crystal  space group  method  result
La2CoCu3As4  P-4m2, no. 115  DFT-r2SCAN  centre of gravity of the occupied Cu 3d states with respect to the Fermi energy -3.78 eV; n(As 4s) per atom summed over filled states 1.6; centre of gravity of the occupied As 4s states with respect to the Fermi energy -11.68 eV; n(As 4p) per atom summed over filled states 3.8; centre of gravity of the occupied As 4p states with respect to the Fermi energy -4.06 eV
Ba2SnTe5  Pnma  r2SCAN+rVV10  centre of gravity of the occupied Te 5s states with respect to the Fermi energy -11.52 eV; n(Te 5p) per atom summed over filled states 4.7; centre of gravity of the occupied Te 5p states with respect to the Fermi energy -2.95 eV
Y3Bi2Se  Immm, no. 71  r2SCAN+rVV10  centre of gravity of the occupied Se 4p states with respect to the Fermi energy -4.90 eV
YZrAs2  R-3m, no. 166  DFT-r2SCAN  centre of gravity of the occupied As 4p states with respect to the Fermi energy -3.50 eV
Fr4CuSb2Cl12  C2/m, no. 12  r2SCAN+rVV10  centre of gravity of the occupied Cl 3p states with respect to the Fermi energy -3.01 eV
Na2Mn2USe6  C2/m, no. 12  r2SCAN+rVV10  centre of gravity of the occupied Se 4p states with respect to the Fermi energy -2.69 eV
La4C2S  R-3m, no. 166  r2SCAN+rVV10  centre of gravity of the occupied S 3p states with respect to the Fermi energy -4.13 eV
La6AsS5  C2/m  r2SCAN+rVV10  centre of gravity of the occupied As 4p states with respect to the Fermi energy -2.72 eV; n(S 3p) per atom summed over filled states 4.5; centre of gravity of the occupied S 3p states with respect to the Fermi energy -4.60 eV